low-density a-InGaZnO4 (ρ = 5.53 g/cm³), O atom (bonded to 4 In; to 3 In and 1 Ga without the defect; 2.97 Å from the defect) at interstitial H (charge -1; as H on metal; nearest metals In at 1.7 Å, Zn at 2.7 Å, In at 2.7 Å, Zn at 3.9 Å and Ga at 3.9 Å) by DFT-r2SCAN (remark: such values missed their lab check; a learned potential made the glass; usually not the lowest form at this charge; includes a lasting rearrangement of the glass) -> oxygen-17 quadrupolar coupling C_Q -3.41 MHz, quadrupolar asymmetry 0.06